Calculated properties

LDA gives hexagonal Ag₂O a D(E) averaged from about 0.2 eV below to about 0.2 eV above EF of 0.604 states/eV per atom and an average vF of 4.077 10⁵ m/s.

PBEsol predicts that RuNiSi4 [P4/mmm] has a D(E) averaged from about 0.2 eV below to about 0.2 eV above EF of 0.352 states/eV per atom, a Hill-averaged shear modulus GH of 49.20 GPa, an E_VRH of 134.6 GPa, a stiffness matrix element C11 of 223.4 GPa, a stiffness matrix element C12 of 120.5 GPa and a stiffness matrix element C13 of 155.1 GPa.